## clean (0001) surface of cobalt, surface Co atom (bonded to 9 Co, and to C of the adsorbate; level with the adsorbate-free surface's top heavy atom; one of 6 alike) beside reacted Mo(CO)6 (split into C5MoO5 (on Co) and CO (on Co)), surface concentration Γ = 1.19 nm⁻²
PBEsol ΔSCF on r²SCAN+rVV10 geometries results
remark: its lab check passed, but had no case like this; its calibration, in a metal, may not carry over; other products may be lower; about the mean of a spin-split line
binding energy of the Co 2p3/2 photoemission line (zero at the Fermi level, calibrated using one measured line): 778.18 eV

## bare CoSi2(111) slab whose topmost trilayer is Si–Co–Si, surface Co atom (bonded to 7 Si, and to B of the adsorbate; 0.6 Å below the adsorbate-free surface's top heavy atom) beside intact adsorbed BCl3, surface concentration Γ = 0.91 nm⁻²
RPBE ΔSCF on r²SCAN+rVV10 geometries results
remark: its lab check passed, but had no case like this; its calibration, in a metal, may not carry over; at best metastable, as a reacted form is lower
binding energy of the Co 2p3/2 photoemission line (zero at the Fermi level, calibrated using one measured line): 778.96 eV